| Compound | Symmetry | System | Functional | Remark | Result | experiment |
|---|---|---|---|---|---|---|
| Mg2Ga2S2Se3 | P-3m1 | sheet, 2 layers | r2SCAN+D3(BJ) | - | average nearest-neighbor distance ⟨d<sub>NN</sub>⟩ 2.387 Å; thickness between the outermost atoms 28.02 Å; mean interlayer spacing ⟨d⟩ 15.67 Å | - |
| orthorhombic ScZr<sub>2</sub>Fe | #62 | (100) surface, t<sub>film</sub> = 9.4 Å | r2SCAN | - | average nearest-neighbor distance ⟨d<sub>NN</sub>⟩ 2.475 Å; separation of the film's two opposite outermost atomic planes 8.536 Å; minimum interatomic distance 2.414 Å | - |
| orthorhombic LiMnZrS<sub>4</sub> | #74 | - | r2SCAN | - | cell length a 7.417 Å; unit-cell edge length b 7.523 Å; c lattice constant 10.10 Å; ρ<sub>calc</sub> 3.317 g cm⁻³; average nearest-neighbor distance ⟨d<sub>NN</sub>⟩ 2.423 Å; mean nearest-neighbour (NN) distance of lithium for a coordination number of 4 2.402 Å | - |
| BaTiO3 | Amm2 | - | HSEsol | - | calculated maximum gap around the Fermi energy 3.693 eV; calculated electronic gap between occupied and empty levels 3.693 eV | BaTiO3 (perovskite, P4mm): band gap 3.22 eV |
| In7AlPAs7 | Pmm2 | neutral In vacancy (site 4 of 7), 32-atom cell, from the pure elements | vdW-DF2 | doubtful: it includes the strain energy of another functional's geometry | defect formation enthalpy ΔH<sub>f</sub> 1.6 eV | - |
| B2 PdAl | - | hafnium-on-palladium substitution (Hf<sub>Pd</sub>), 1 out of 16 | PBEsol | - | electronic DOS in a window of about ±0.4 eV centered on the Fermi energy 0.430 states/eV per atom | - |
| monoclinic TiVN | #14 | (100) surface, t<sub>film</sub> = 10.0 Å | r2SCAN | - | average nearest-neighbor distance ⟨d<sub>NN</sub>⟩ 1.987 Å; separation of the film's two opposite outermost atomic planes 8.651 Å; minimum interatomic distance 1.937 Å | - |
| hexagonal La<sub>6</sub>AlSb<sub>2</sub> | #189 | (10-10) surface, t<sub>film</sub> = 14.7 Å | r2SCAN | - | calculated E<sub>g</sub> 0.0 eV | - |
| trigonal Ag<sub>3</sub>In<sub>4</sub>Sn | #156 | antimony-on-tin substitution (Sb<sub>Sn</sub>), 1 out of 4 | PBEsol+D3 | doubtful: the cells may differ in a second way, such as a distortion that only some of them made, so their differences needn't come from the stated change | electronic DOS in a window of about ±0.4 eV centered on the Fermi energy 0.380 states/eV per atom | - |
| LaZrPd<sub>2</sub>Sb<sub>2</sub> | - | (11-20)-oriented film, ~9 Å thick, indexed on the ordered crystal's axes | PBEsol | - | electronic DOS in a window of about ±0.2 eV centered on the Fermi energy 0.741 states/eV per atom | - |
| cubic VNi<sub>2</sub>Al | #225 | (110) surface, t<sub>film</sub> = 6.1 Å | PBEsol | - | work function 4.6 eV | - |
| monoclinic Pd<sub>5</sub>Se<sub>2</sub> | #15 | - | PBEsol | - | Debye temperature (elastic) 224.3 K | - |